| Compound | Symmetry | System | Theory | Remark | Result |
|---|---|---|---|---|---|
| β-uranium sesquinitride | - | (0001) face, 17.0 Å thick | PBEsol+SOC | - | density of states within about 0.2 eV of the Fermi level 1.320 states/eV per atom; largest spin moment on one atom 1.273 μB; largest orbital moment on one atom, in size 1.298 μB |
| In2Ti6O | P-3m1 | (10-10) face, 10.2 Å thick | HSE06 | - | density of states within about 0.2 eV of the Fermi level 0.599 states/eV per atom |
| diyttrium carbide | Fd-3m | (001) face, 10.2 Å thick | MS0 | - | density of states within about 0.2 eV of the Fermi level 0.451 states/eV per atom |
| NiSn6Bi | C2/m | (110) surface, 17.1 Å film | HISS | - | density of states within about 0.2 eV of the Fermi level 0.345 states/eV per atom |
| Zr5Te4 | I4/m | (001) surface, 5.7 Å film | r2SCAN+SOC | - | density of states within about 0.2 eV of the Fermi level 0.854 states/eV per atom |
| OsThSi3 | I4mm | (100) face, 8.4 Å thick | r²SCAN | - | density of states within about 0.2 eV of the Fermi level 0.493 states/eV per atom |
| TaTiSb | I4/mmm | (001) face, 14.3 Å thick | vdW-DF-cx | - | density of states within about 0.2 eV of the Fermi level 0.771 states/eV per atom |
| Ta4NbW | P4/mmm | (110) surface, 6.9 Å film | r²SCAN | - | density of states within about 0.2 eV of the Fermi level 1.034 states/eV per atom |
| La2Mg | Cmcm | (001) face, 5.7 Å thick | r2SCAN+SOC | doubtful: the cells may differ in a second way, such as a distortion that only some of them made, so their differences needn't come from the stated change | density of states within about 0.2 eV of the Fermi level 1.270 states/eV per atom |
| FeYSi | P4/nmm | (100) face, 6.0 Å thick | r²SCAN | - | density of states within about 0.2 eV of the Fermi level 0.663 states/eV per atom; spin polarisation near the Fermi level -1.95 %; largest spin moment on one atom 2.430 μB |
| Sn4InSr | Immm | (010) face, 14.0 Å thick | HSE06 | - | density of states within about 0.2 eV of the Fermi level 0.362 states/eV per atom |
| OsScGe | P-62m | - | HSE06 | - | density of states within about 0.2 eV of the Fermi level 0.131 states/eV per atom |